We ran rev-vdW-DF2 on the reaction AlH(CH3)2* → AlH(CH3)* + CH3* on Al-terminated θ-CuAl2(001) precovered with 2.2 Me-amd per nm² (1.83 nm² cell, Me-amd: N,N'-dimethylacetamidinate) (remark: this method puts whole depositions too far uphill; the layer has a lower arrangement that the search missed) and found that its reaction energy (each species adsorbed separately) is 0.15 eV.
When the reaction TiCl3* → TiCl2* + Cl* (further dissociation; following TiCl4 → TiCl3* + Cl*; the grafted Ti is bonded to two O of the surface) on monoclinic-phase ZrO2(-111) with no adsorbates (1.33 nm² cell) is calculated with RPBE//r²SCAN+rVV10 (remark: not checked against measurements), the reaction energy is -0.05 eV.